First-principles data

crystal  symmetry  system  theory  remark  result
TaNbRu6  P4/mmm  +3.6% shear strain between [001] and [110]  WC  -  density of states within about 0.2 eV of the Fermi level 1.164 states/eV per atom
HfNbCN  R3m  -1.5% uniaxial strain along [1-100]  CHGNet 0.3.0 (machine-learned potential)  -  volume 12 Å³/atom
Na2Si2Se5  Cmcm  -  HSE06@PBE  -  calculated band gap 3.5 eV
Pb3SSeTe  P3m1  -  AM05  -  volume 29 Å³/atom
ordered Mg0.5Zn0.5O  P3m1  pressure: 1.5 GPa  DFT (PBEsol)  -  volume 12 Å³/atom
TaWMo2  P2/m  (001) plane strained biaxially by +1%  EAM (force field)  -  energy relative to the unstrained cell 4.446 meV/atom; mean in-plane stress, positive in tension 4.331 GPa
Mn6AgZnN2  P4/mmm  +3% axial strain in the [110] direction  LAK  -  density of states within about 0.2 eV of the Fermi level 0.359 states/eV per atom; spin polarisation near the Fermi level -11.90 %; largest spin moment on one atom 3.489 μB
MnP-type FeAs  Pnma  (100) plane strained biaxially by +1.5%  DFT (PBEsol)  -  longest distance from As to its first shell of neighbours 2.483 Å; strain normal to the (100) plane -1.151 %
CrNbVN3  P-62c  -  DFT (PBE)  -  density 6.488 g/cm³; mean distance to the nearest neighbour 1.950 Å; lattice constant a 5.009 Å; lattice constant c 5.604 Å
KCuO  I4/mmm  using the RbCuO cell parameters  r2SCAN meta-GGA  -  mean distance to the nearest neighbour 2.153 Å; mean distance from the K site to its 4 nearest neighbours 2.860 Å
Ge3Hf3N8  P-6  -  PET-OMat-S (machine-learned potential)  -  bulk modulus 141 GPa
Cd2ZnTe3  P3m1  -  HSE06@PBE  -  calculated band gap 1.5 eV
CoNiSi4  R-3m  (11-20) plane strained biaxially by -0.8%  GFN1-xTB (tight binding)  -  volume 14 Å³/atom
KLi4NbO5  P-1  -  HSE06@PBE  -  calculated smallest direct gap 6.070 eV
α-Ti  P63/mmc  (0001) plane strained biaxially by +0.8%  DFT-LDA  without LO-TO splitting  highest zone-center phonon frequency 217 cm-1
Sn2CSi5  Cmm2  -  PBE0  doubtful: the k-points may have missed a band edge, or a crossing of bands  calculated band gap 0.4 eV